Simulation summary

Task: estimate the DFT-LDA result for Sc3Ru2Au (space group P4/mmm, no. 123).
Answer: near-Fermi-level density of states (DOS, window half-width ≈ 0.4 eV) 0.454 states/eV per atom

Task: estimate the DFT (PBEsol) result for SrCa3MgIn3 (space group R3m).
Answer: near-Fermi-level density of states (DOS, window half-width ≈ 0.4 eV) 0.545 states/eV per atom, Voigt–Reuss–Hill shear modulus 20.81 GPa, E_Hill 51.83 GPa, max. Γ phonon freq. (computed cell) 193.9 cm^-1, energy of mixing ΔE_mix (reference states: Sr4MgIn3 and Ca4MgIn3, both in space group R-3m) 5.331 meV/atom and ν (Hill average) 0.245

Q: What does DFT (PBEsol) give for HgSn3SbAs (space group P2_1/m, no. 11) (remark: without LO-TO splitting)?
A: The top zone-centre optical mode is 146 cm^-1.

Q: What does PET-OMat-S (machine-learned potential) give for a neutral Zr-on-Sr antisite in Sr2ZrSnO6 (space group C2/m) (30-atom cell, from the pure elements)?
A: The ΔE_f is 1.47 eV.

Q: What does r²SCAN+D3(BJ)-ATM+SOC give for substitutional bromine on the sulfur site (site 2 of 5) in Nb2W2S5Te3 (space group Cm, no. 8) (site fraction 1/10) (remark: doubtful: the cells may differ in a second way, such as a distortion that only some of them made, so their differences needn't come from the stated change)?
A: The near-Fermi-level density of states (DOS, window half-width ≈ 0.4 eV) is 0.342 states/eV per atom.

Q: What does r2SCAN meta-GGA give for the (110) facet of Pd5Sn2 (space group Ibam, no. 72) (d_slab = 11.5 Å)?
A: The computed energy band gap is 0.00 eV.

Task: estimate the DFT (PBEsol) result for TlCuTiTe3 (space group P2_1/m, no. 11).
Answer: near-Fermi-level density of states (DOS, window half-width ≈ 0.4 eV) 0.410 states/eV per atom

Task: estimate the r2SCAN meta-GGA result for the (11-20) facet of Y3C2 (space group R-3m, no. 166) (d_slab = 7.2 Å).
Answer: near-Fermi-level density of states (DOS, window half-width ≈ 0.2 eV) 0.339 states/eV per atom

Task: estimate the PET-OMat-S (machine-learned potential) result for a neutral missing indium atom (next to 3 As and 1 Sb) in InAlAsSb (space group Cm, no. 8) (32-atom supercell, referenced to the pure elements).
Answer: ΔE_f 2.70 eV

Task: estimate the WC result for Ba2Y4Se3S3 (space group C2/m, no. 12) (remark: doubtful: it includes the strain energy of another functional's geometry).
Answer: formation energy from the elements -2.13 eV/atom

Task: estimate the HSE06 hybrid DFT result for Cu substituting for Ni (site 3 of 4) in MnFe2Ni3 (space group P4/mmm) (16.7% Cu).
Answer: near-Fermi-level density of states (DOS, window half-width ≈ 0.4 eV) 0.390 states/eV per atom, spin polarization near E_F -48.09 %, total spin magnetic moment of the cell 22.8 μ_B and largest atomic spin magnetic moment 3.799 μ_B

Task: estimate the r²SCAN+rVV10 result for the (11-20) facet of Rh3Co4 (space group R-3m, no. 166) (d_slab = 3.9 Å).
Answer: near-Fermi-level density of states (DOS, window half-width ≈ 0.2 eV) 0.971 states/eV per atom, spin polarization near E_F -53.91 % and largest atomic spin magnetic moment 2.244 μ_B

Q: What does PBEsol+U give for CuNi2TeO6 (space group R3, no. 146)?
A: The near-Fermi-level density of states (DOS, window half-width ≈ 0.4 eV) is 0.276 states/eV per atom, the spin polarization near E_F is -94.19 % and the largest atomic spin magnetic moment is 1.732 μ_B.

Q: What does HSE06 hybrid DFT give for substitutional aluminum on the cobalt site in CoGaGe (space group Pnma, no. 62) (site fraction 1/8)?
A: The near-Fermi-level density of states (DOS, window half-width ≈ 0.4 eV) is 0.317 states/eV per atom.

Q: What does HSE06 hybrid DFT give for S substituting for F (site 4 of 5) in NaZr2VF11 (space group C2/m) (1 in 22) (remark: doubtful: it includes the strain energy of another functional's geometry)?
A: The substitution energy E_sub is 5.25 eV.

Q: What does r2SCAN meta-GGA give for BaMg5Ni2 (space group C2/m, no. 12)?
A: The near-Fermi-level density of states (DOS, window half-width ≈ 0.4 eV) is 0.583 states/eV per atom.